Calculated properties

formula  symmetry  functional  remark  DD-r2SCANH minimum direct gap minus fundamental gap [eV]
Ba2PbTeO6  C2/m, No. 12  DD-r2SCANH with spin-orbit coupling  -  1.00
NaSrZrSbO6  F-43m, No. 216  DD-r2SCANH with spin-orbit coupling  -  0.05
ilmenite-type MgGeO3  -  DD-r2SCANH with spin-orbit coupling  -  0.12
CdS2O3·2H2O  P2_1/c, No. 14  DD-r2SCANH with spin-orbit coupling  -  0.07
MgCd4O5  P3m1, No. 156  DD-r2SCANH with spin-orbit coupling  -  0.00
RuSeS  P213  DD-r2SCANH with spin-orbit coupling  -  0.31
defect chalcopyrite CdIn2Te4  I-4, No. 82  DD-r2SCANH with spin-orbit coupling  -  0.00
PbSnO4  I-4, No. 82  DD-r2SCANH with spin-orbit coupling  -  0.00
KZn4Sb3O12  R3, No. 146  DD-r2SCANH with spin-orbit coupling  -  0.18
MgScAlO4  P2_1/m, No. 11  DD-r2SCANH  -  0.00
Ba2In2O5  Ima2  DD-r2SCANH with spin-orbit coupling  -  0.00
Zn3BeS4  I-42m  DD-r2SCANH with spin-orbit coupling  -  0.00
LuMoO4  P-1, No. 2  DD-r2SCANH with spin-orbit coupling  -  0.09
stannite-type Cu2ZnSiS4  -  DD-r2SCANH with spin-orbit coupling  -  0.00
Ag2In2GeS6  Cc, No. 9  DD-r2SCANH with spin-orbit coupling  -  0.00
Cu2CdSiTe2S2  Fmm2, No. 42  DD-r2SCANH with spin-orbit coupling  -  0.05
GaAlTe3  Cc, No. 9  DD-r2SCANH with spin-orbit coupling  -  0.44
Ca3AlAs3  Pnma  DD-r2SCANH with spin-orbit coupling  -  0.00
ZnBeGe2N4  Pc, No. 7  DD-r2SCANH with spin-orbit coupling  -  0.00
Tl4As2O7  P-3m1, No. 164  DD-r2SCANH with spin-orbit coupling  -  0.30
Mg2Cd3TeS4  I-4m2, No. 119  DD-r2SCANH with spin-orbit coupling  -  0.00
Sn3WO6  C2/c  DD-r2SCANH with spin-orbit coupling  -  0.00
NdTeF  P4/nmm, No. 129  DD-r2SCANH  4f levels left out  0.00
AlSiCN  P3m1, No. 156  DD-r2SCANH  -  0.99